## NbOsSb (space group F-43m)
r²SCAN results
E_form: -0.4 eV/atom

## triclinic MnV4O5 (space group No. 2)
r²SCAN+U results
E_form: -2.1 eV/atom